When a (110)-oriented MoO6Sc2 surface [P42/mnm, #136] is calculated with r²SCAN, the ionization energy (IE) calculated with a semilocal XC functional is 7.26 eV and the depth of the conduction band minimum below the vacuum level in semilocal DFT is 5.13 eV.
When a (100)-oriented Ba2Bi2O5 surface [P21/c, #14] is calculated with band alignment in G0W0 (on r2SCAN's bands), the G₀W₀ ionization energy (IE) of the lowest-energy facet is 5.79 eV and the EA (G0W0) is 2.58 eV.
We ran HSE06 on N3TaZr [Pnma, #62] (carriers: electrons) and found that its minimum eigenvalue of the electron effective mass tensor at the HSE06 level is 0.63 m_e, its HSE06 conduction-band effective mass in the heavy-mass direction is 1.22 m_e, its assured HSE06 electron DOS effective mass is 1.02 m_e, its electron Fermi-surface complexity factor calculated with the HSE06 hybrid functional is 1.5, its assured Fermi surface complexity factor for electrons from HSE06 is 1.5 and its smallest HSE06 direct gap between the first and second conduction bands near the band edge is 0.81 eV.
When a hydrogen interstitial defect in copper manganese arsenide [Pnma, #62] is calculated with r²SCAN, the V(host + one H atom) − V(host) is 4.2 Å^3 and the change in total cell magnetisation on addition of one hydrogen atom is 0.97 μ_B.
We ran r²SCAN on a (10-12)-oriented MgZn2-type Re2Y surface and found that its electron work function is 3.34 eV.
When BiO5SrV [Pbca, #61] is calculated with r2SCAN+U, the mean atomic volume is 16.1 A^3/atom.
We ran r²SCAN on alpha-lithium boron nitride and found that its shear modulus G is 52 GPa and its E-modulus is 126 GPa.
When GeTaY [P4/nmm, #129] is calculated with r2SCAN+rVV10, the shear modulus G is 63 GPa and the E-modulus is 160 GPa.
We ran r²SCAN on BaAl2O(BO3)2 [R32] and found that its mean atomic volume is 14.9 A^3/atom.
When La23AgAl72 [P-6m2] is calculated with r²SCAN, the formation enthalpy is -0.44 eV/atom.
When Zr6CN2 [P-31m] is calculated with r²SCAN, the formation enthalpy is -1.13 eV/atom.
When Ba2CuO4Sc [P4/mmm, #123] is calculated with r2SCAN+U, the formation enthalpy is -2.87 eV/atom.
When gamma-dicalcium silicate is calculated with r2SCAN+U ΔSCF, scaled to measurement, the predicted lowest 4f → 5d excitation energy of Eu²⁺ is 1.87 eV.
When a (001)-oriented O8SeTe3 surface [P-1, #2] is calculated with r2SCAN+rVV10, the E_vac − E_VBM is 6.37 eV.
We ran r²SCAN on Mo16Ni31Os [Fmm2, #42] and found that its shear modulus G is 102 GPa and its E-modulus is 271 GPa.
We ran r²SCAN on a (012)-oriented NiPt3Si4 surface [P21/m, #11] (spin polarisation off) and found that its electron work function is 4.96 eV.
When Al3C6Hf4 [P63/mmc, #194] is calculated with r²SCAN, the mean atomic volume is 12.0 A^3/atom.
When the (101) surface of RbK3Li12Si4O16 [I4/m] is calculated with GGA-PBEsol (remark: may be polar), the surface energy is 0.68 J/m2.
When CrTa3Se6 [P6322] is calculated with r²SCAN, the bulk modulus is 72 GPa.
We ran HSE06 on LuAM (LuAM) and found that its calculated bandgap is 5.77 eV.
When ThCo2Ge2 [I4/mmm] is calculated with r²SCAN, the lowest antisite pair formation energy is 2.06 eV.
We ran r2SCAN+rVV10 on ordered Mg0.75Cd0.25 [Pm-3m, #221] and found that its equilibrium crystal shape (ECS) elongation is 1, its flatness of the equilibrium crystal shape is 1, its area-weighted mean surface energy from the Wulff construction is 0.705 J/m2, its 5 nm particle formation energy is 0.078 eV/atom and its Wulff shape sphericity Ψ is 0.89.
When KTe2Y [R-3m, #166] is calculated with HSE06, the calculated bandgap is 1.98 eV.
When a (11-20)-oriented magnesium hafnate surface [R3c, #161] is calculated with band alignment in G0W0 (on r2SCAN's bands) (remark: about 0.4 eV less on a face of like energy), the G₀W₀ ionization energy (IE) of the lowest-energy facet is 9.06 eV and the G0W0 electron affinity of the most stable surface is 1.34 eV.
We ran GGA-PBEsol on an isolated Sb solute atom in ordered TiGe0.25Si0.75 [P21/m, #11] and found that its E_sol(Sb_Si) is 1.21 eV, its Si-site substitutional solution enthalpy of Sb at solute saturation is 1.34 eV and its ΔV per Sb-for-Si substitution is 10.2 Å^3.
We ran r²SCAN on Zr3C [R-3m] and found that its shear modulus G is 46 GPa and its E-modulus is 123 GPa.
We ran r2SCAN+rVV10 on a (0001)-oriented InNbO3 surface [R-3, #148] and found that its E_vac − E_VBM is 4.38 eV.
When sulvanite-type Cu3TaS4 [P-43m] (carriers: holes) is calculated with HSE06 with spin-orbit coupling where it matters, averaged at 300 K, over all directions, the average hole effective mass (HSE06) is 1.02 m_e.
We ran r²SCAN on AlBe4Cu [F-43m, #216] and found that its shear modulus G is 118 GPa and its E-modulus is 272 GPa.
When As3CuGe2 [Cc, #9] is calculated with GGA-PBEsol, the crystallographic density D_x is 5.50 g/cm3, the energy above the convex hull of competing phases is 12 meV/atom and the electronic density of states at the Fermi level N(E_F) is 0.06 per eV per atom.
We ran HSE06 on F7Mg2Tl3 [I4/mmm, #139] and found that its calculated bandgap is 4.62 eV.
We ran r2SCAN+rVV10 on AcC2 [I4/mmm, #139] and found that its formation enthalpy is -0.27 eV/atom.